DFT results

Cu in Fm-3m, (310) surface, 15.8 Å slab, relaxed in the 1×1 cell, cut between atomic planes 0.56 Å apart, for the Cu atom 1.52 Å below the outermost atom; r²SCAN; outward displacement from the bulk site 0.04 Å; lateral displacement from the bulk site 0.04 Å; Bader charge 0.00 e; shortest Cu-Cu distance 2.429 Å
cobalt disilicide (CoSi2), open ledge with line direction [11-2] on the (111)-oriented surface, fluorite structure, unreconstructed, terrace ending in a whole Si-Co-Si layer, one layer high, from the vicinal (375) surface with terraces 9.4 Å wide, third lowest-energy edge termination in PBEsol at midway chemical potentials, whose least coordinated atom is Co with 4 neighbours, with 1 fewer Si atom per period than the crystal and its terraces would have, for the Co atom with 4 neighbours within 2.76 Å; PBEsol; outward displacement from the bulk site (normal to the vicinal surface) -0.16 Å; mean change in its bond lengths from the bulk -2.9 %; centre of its occupied d states (relative to the Fermi level) -1.56 eV
nickel monoaluminide (NiAl) in Pm-3m, surface step running in the [011] direction on the (100) facet with aluminum termination, unreconstructed, one layer high, from the vicinal (2 -1 1) surface with terraces 4.0 Å wide, third lowest-energy edge termination in PBEsol at midway chemical potentials, whose least coordinated atom is Al with 4 neighbours, with 1 more Al atom per period than the crystal and its terraces would have, for the Al atom with 4 neighbours within 2.98 Å; PBEsol; outward displacement from the bulk site (normal to the vicinal surface) -0.23 Å; mean change in its bond lengths from the bulk -4.7 %
aluminum (Al) in Fm-3m, close-packed A-step edge (square microfacet) on the (111) face, unreconstructed, one layer high, from the vicinal (335) surface with terraces 9.0 Å wide, for the Al atom with 10 neighbours within 3.41 Å; PBEsol; outward displacement from the bulk site (normal to the vicinal surface) 0.14 Å; mean change in its bond lengths from the bulk 0.8 %
iridium (Ir) in Fm-3m, close-packed step with a triangular microfacet (type B) between (111) terraces, unreconstructed, one layer high, from the vicinal (331) surface with terraces 5.5 Å wide, for the Ir atom with 7 neighbours within 3.25 Å; PBEsol; outward displacement from the bulk site (normal to the vicinal surface) -0.15 Å; mean change in its bond lengths from the bulk -2.4 %; centre of its occupied d states (relative to the Fermi level) -2.92 eV
aluminum nitride (AlN) in P6_3mc, (10-10) slab, wurtzite structure, 18.8 Å slab, relaxed in the 1×1 cell, cut between atomic planes 1.79 Å apart, with Al and N outermost on both sides, for the Al atom 0.26 Å below the outermost atom; r²SCAN; outward displacement from the bulk site -0.31 Å; lateral displacement from the bulk site 0.87 Å; Bader charge 2.36 e; shortest Al-N distance 1.748 Å
Mo in Im-3m, kink in the step along [1-11] on the (110) surface, unreconstructed, from the vicinal (15 10 -3) surface with kinks 9.9 Å apart and terraces 8.7 Å wide, mean over the Mo atoms with 10 neighbours within 3.25 Å; PBEsol; outward displacement from the bulk site (normal to the vicinal surface) -0.09 Å; mean change in its bond lengths from the bulk -1.4 %; centre of its occupied d states (relative to the Fermi level) -2.37 eV
aluminum arsenide (AlAs) in F-43m, (110) slab, 18.1 Å slab, relaxed in the 1×1 cell, cut between atomic planes 2.01 Å apart, with Al and As outermost on both sides, for the outermost As atom; r²SCAN; outward displacement from the bulk site 0.21 Å; lateral displacement from the bulk site 0.16 Å; Bader charge -1.84 e; shortest As-Al distance 2.415 Å
ruthenium aluminide (RuAl) in Pm-3m, surface step running in the [011] direction on the (100) facet with aluminum termination, unreconstructed, one layer high, from the vicinal (5 -1 1) surface with terraces 10.5 Å wide, second lowest-energy edge termination in PBEsol at midway chemical potentials, whose least coordinated atom is Al with 4 neighbours, with 1 more Al atom per period than the crystal and its terraces would have, mean over the Ru atoms with 13 neighbours within 3.09 Å; PBEsol; outward displacement from the bulk site (normal to the vicinal surface) 0.06 Å; mean change in its bond lengths from the bulk -0.4 %; centre of its occupied d states (relative to the Fermi level) -2.35 eV
nickel disilicide (NiSi2), close-packed A-step edge (square microfacet) on the (111) face, fluorite structure, unreconstructed, terrace ending in a whole Si-Ni-Si layer, one layer high, from the vicinal (335) surface with terraces 12.1 Å wide, lowest-energy edge termination in PBEsol at midway chemical potentials, whose least coordinated atom is Si with 5 neighbours, stoichiometric, for the Si atom with 9 neighbours within 2.80 Å; PBEsol; outward displacement from the bulk site (normal to the vicinal surface) 0.06 Å; mean change in its bond lengths from the bulk -0.6 %
molybdenum disilicide (MoSi2) in I4/mmm, (001) slab, C11b structure, 15.6 Å slab, relaxed in the 1×1 cell, cut between atomic planes 1.33 Å apart, with Si outermost on both sides, for the Mo atom 1.20 Å below the outermost atom; r²SCAN; outward displacement from the bulk site -0.03 Å; lateral displacement from the bulk site 0.00 Å; Bader charge 0.08 e; shortest Mo-Si distance 2.565 Å
scandium trialuminide (Al3Sc), close-packed step with a triangular microfacet (type B) between (111) terraces, L12 structure, unreconstructed, one layer high, from the vicinal (332) surface with terraces 13.3 Å wide, lowest-energy edge termination in PBEsol at midway chemical potentials, whose least coordinated atom is Al with 7 neighbours, with 0.33 fewer Sc atoms per period than the crystal and its terraces would have, mean over the Al atoms with 9 neighbours within 3.46 Å; PBEsol; outward displacement from the bulk site (normal to the vicinal surface) 0.17 Å; mean change in its bond lengths from the bulk 1.1 %
tungsten disilicide (WSi2), [1-11] step on the (110) surface, C11b structure, unreconstructed, one layer high, from the vicinal (3 2 -1) surface with terraces 9.8 Å wide, second lowest-energy edge termination in PBEsol at midway chemical potentials, whose least coordinated atom is Si with 5 neighbours, with 1 more Si atom per period than the crystal and its terraces would have, for the Si atom with 9 neighbours within 3.13 Å; PBEsol; outward displacement from the bulk site (normal to the vicinal surface) 0.20 Å; mean change in its bond lengths from the bulk 1.7 %
TiN in Fm-3m, A step (close-packed, with a square microfacet) on the N-ended (111) surface, unreconstructed, one layer high, from the vicinal (335) surface with terraces 9.5 Å wide, second lowest-energy edge termination in PBEsol at midway chemical potentials, whose least coordinated atom is Ti with 3 neighbours, with 1.3 fewer N atoms per period than the crystal and its terraces would have, mean over the N atoms with 3 neighbours within 2.53 Å; PBEsol; outward displacement from the bulk site (normal to the vicinal surface) -0.17 Å; mean change in its bond lengths from the bulk -9.4 %
gallium arsenide (GaAs) in F-43m, (110) slab, 18.0 Å slab, relaxed in the 1×1 cell, cut between atomic planes 2.00 Å apart, with Ga and As outermost on both sides, for the As atom 2.25 Å below the outermost atom; r²SCAN; outward displacement from the bulk site -0.02 Å; lateral displacement from the bulk site 0.02 Å; Bader charge -0.75 e; shortest As-Ga distance 2.419 Å
ruthenium (Ru) in P6_3/mmc, [0001] step on the (10-10) surface, unreconstructed, terrace ending in a close pair of planes, one layer high, from the vicinal (4-1-30) surface with terraces 9.4 Å wide, second lowest-energy edge termination in PBEsol, whose least coordinated atom is Ru with 5 neighbours, for the Ru atom with 5 neighbours within 3.15 Å; PBEsol; outward displacement from the bulk site (normal to the vicinal surface) -0.31 Å; mean change in its bond lengths from the bulk -4.4 %; centre of its occupied d states (relative to the Fermi level) -2.50 eV
tantalum (Ta) in Im-3m, [1-10] step on the (110) surface, unreconstructed, one layer high, from the vicinal (5 5 -2) surface with terraces 8.2 Å wide, mean over the Ta atoms with 10 neighbours within 3.41 Å; PBEsol; outward displacement from the bulk site (normal to the vicinal surface) -0.10 Å; mean change in its bond lengths from the bulk -1.6 %; centre of its occupied d states (relative to the Fermi level) -1.57 eV
tungsten (W) in Im-3m, kink in the [001]-oriented step on the (110) surface, unreconstructed, from the vicinal (10 5 -1) surface with kinks 7.9 Å apart and terraces 6.7 Å wide, mean over the W atoms with 11 neighbours within 3.28 Å; PBEsol; outward displacement from the bulk site (normal to the vicinal surface) -0.03 Å; mean change in its bond lengths from the bulk -0.2 %; centre of its occupied d states (relative to the Fermi level) -2.38 eV